Simulation summary

- monolayer InSe on Ta(111): r²SCAN+rVV10 with HSE06 band edges (remark: the sheet didn't stay whole; this method failed a lab check: a barrier's change between two contacts, against spectra) n-type barrier height 1.10 eV, p-type barrier height 1.31 eV
- MgGeAs2(100) with a Ti3SiC2(0001) overlayer: r²SCAN+rVV10 with HSE06 band edges (remark: this method failed a lab check: a barrier's change between two metals on one substrate) n-type barrier height 0.783 eV, p-type barrier height 0.730 eV
- P42/mnm RuO2(101) on Fm-3m Li2O(111): r²SCAN+rVV10 with HSE06 band edges (remark: this method failed a lab check: a barrier's change between two metals on one substrate) n-type barrier height 5.58 eV, p-type barrier height 1.08 eV
- AgI(110) with an YGa2(10-11) overlayer: r²SCAN+rVV10 with HSE06 band edges (remark: this method failed a lab check: a barrier's change between two metals on one substrate) n-type barrier height 0.606 eV, p-type barrier height 1.67 eV
- Sr-ended SrHfO3(101) covered by CuPd(110): r²SCAN+rVV10 with HSE06 band edges n-type barrier height 3.22 eV
- Pm-3m ScAl3(111) on P-3m1 ZrSe2(0001): r²SCAN+rVV10 with HSE06 band edges (remark: this method failed a lab check: a barrier's change between two metals on one substrate) n-type barrier height 0.150 eV, p-type barrier height 0.695 eV
- TiN(001) on YAlO3(010) (orthorhombic perovskite structure): r²SCAN+rVV10 with HSE06 band edges n-type barrier height 2.37 eV
- Bi2Se3O10(11-1) with a ScSb(100) overlayer: r²SCAN+rVV10 with HSE06 band edges (remark: this method failed a lab check: a barrier's change between two metals on one substrate) n-type barrier height 0.965 eV, p-type barrier height 3.73 eV